DFT results

compound  symmetry  system  functional  work function [eV]
LiZr2Nb2Ge2O  P4/nmm  (001) surface  PBEsol  2.83